Calculated properties

an O vacancy near the interface of Al2O3 on cation-terminated In0.5Ga0.5As(001), 0.0 Å into the amorphous Al2O3 from interface 2, the lower cation-terminated (001) face of In0.5Ga0.5As against Al2O3, at a site bonded to 1 Al + 1 Ga + 1 In | HSE06 (remark: one site in one model; shallow levels aren't counted; a lower structure may be missing) | stable charge from the valence band maximum to the conduction band minimum of In0.5Ga0.5As 2 e